* Co2CuAl3 in P4/mmm: AM05 V/N 11.8 A^3/atom
* ZrNb2Si2C5 in P3m1, P3m1 atomic arrangement with 30% mixed pairs: DFT (PBEsol) V/N 12.9 A^3/atom